Sc4Se3SCl4 (Fmm2, orthorhombic) by HSE06+D3 -> mean atomic volume 25 A^3/atom
SrCaNI (P-3m1), -0.5% biaxial strain in the (0001) plane by r2SCAN -> mean atomic volume 25 A^3/atom
Na2La4Ta2S11O (P1), at 1.5 GPa by r2SCAN -> mean atomic volume 22 A^3/atom
InPS2Se2 (P1) by r2SCAN -> mean atomic volume 27 A^3/atom